| formula | space group | functional | result |
|---|---|---|---|
| TaFr<sub>2</sub>OCl<sub>5</sub> | I4mm, #107 | r2SCAN+rVV10 | electron effective mass in the ab plane 1.3 m_0; electron effective mass m<sub>e</sub>* along the c direction 13 m_0 |
| Bi<sub>6</sub>SeO<sub>12</sub> | R-3, #148 | r2SCAN shifted to the HSE06 gap | n(0) 2.36; ε<sub>inf</sub> 5.58; refractive index at a wavelength of 589 nm 2.48; Δn (long-wavelength limit) 0.144; birefringence at 589 nm 0.180; Abbe coefficient 14 |